First-principles data

According to r2SCAN meta-GGA, Y3Ni2Ru (P4/mmm) has an intensity reflection coefficient at 450 nm of 43 %, an intensity reflection coefficient at 550 nm of 45 %, an intensity reflection coefficient at 633 nm of 54 % and an intensity reflection coefficient at 650 nm of 55 %.
According to r2SCAN meta-GGA, Zr4IrCu (P4/mmm) has an intensity reflection coefficient at 450 nm of 58 %, an intensity reflection coefficient at 550 nm of 58 %, an intensity reflection coefficient at 633 nm of 57 % and an intensity reflection coefficient at 650 nm of 56 %.
According to r2SCAN meta-GGA, Y8CP3Se4 (R-3m) has an intensity reflection coefficient at 450 nm of 27 %, an intensity reflection coefficient at 550 nm of 26 %, an intensity reflection coefficient at 633 nm of 19 % and an intensity reflection coefficient at 650 nm of 17 %.
At the r2SCAN meta-GGA level, SrCuGe2 (Cmcm) shows an intensity reflection coefficient at 450 nm of 42 %, an intensity reflection coefficient at 550 nm of 44 %, an intensity reflection coefficient at 633 nm of 47 % and an intensity reflection coefficient at 650 nm of 48 %.